Computed values

Formula	Symmetry	System	Theory	Remark	Result
Mg2LaZn2	I4/mmm	(100) surface, 6.5 Å film	r²SCAN+SOC	-	near-Fermi-level density of states (DOS, window half-width ≈ 0.2 eV) 0.757 states/eV per atom
Cs2RbNbOF5	I4mm	-	GGA-PBEsol	-	computed VBM–CBM gap 0.00 eV
ordered CdSe0.5Te0.5(110) surface	I-42d	film thickness 4.4 Å	HSE	-	surface energy σ 0.21 J m-2
RuFeIrSi	F-43m	-	r²SCAN	-	formation enthalpy -0.44 eV/atom
Y2ScRh3(100) surface	Cmmm	film thickness 9.4 Å	HISS	doubtful	near-Fermi-level density of states (DOS, window half-width ≈ 0.2 eV) 0.479 states/eV per atom
Ti2In2N(11-20) surface	R-3m	film thickness 9.4 Å	AM05	-	near-Fermi-level density of states (DOS, window half-width ≈ 0.2 eV) 0.552 states/eV per atom
Sc3CP	Cmcm	-	AM05	-	near-Fermi-level density of states (DOS, window half-width ≈ 0.2 eV) 0.836 states/eV per atom
K3NbO2S2	Fmm2	-	r²SCAN	-	bulk modulus K 16 GPa
YScHg4	P-1	-	GGA-PBEsol	doubtful: the cells may differ in a second way, such as a distortion that only some of them made, so their differences needn't come from the stated change	near-Fermi-level density of states (DOS, window half-width ≈ 0.4 eV) 0.674 states/eV per atom
LaYPd2In4(010) surface	Amm2	film thickness 11.4 Å	v2-sregTM	-	work function 3.90 eV
chalcopyrite MgGeP2	-	Si dopant on a Mg site, 1/8 substitution	DFT-LDA	-	computed energy of the lowest unoccupied state relative to the highest occupied state 0.000 eV
ordered Al0.5Ga0.5	R-3m	-1.5% biaxial epitaxial strain on (0001), i.e. {111} referred to the cubic parent cell	MS-PBEl	doubtful	near-Fermi-level density of states (DOS, window half-width ≈ 0.4 eV) 0.374 states/eV per atom
Ti5Co4Cu	P4/mmm	-	r²SCAN	-	formation enthalpy -0.35 eV/atom
Ba6ZnIn3Ge4	C2	-	PET-MAD-S 1.6 (machine-learned potential)	-	volume 33.4 Å3/atom
Ba2Ag2SeTeF2	P4mm	neutral H interstitial, 32-atom cell	r²SCAN	-	total magnetic moment per cell 1 μB; highest spin moment of any atom 0.350 μB
ordered Zr0.5Ti0.5Te2	P2/m	neutral Te antisite on the Ti site, 24-atom host supercell	HSE06+D3(BJ)	-	near-Fermi-level density of states (DOS, window half-width ≈ 0.4 eV) 0.241 states/eV per atom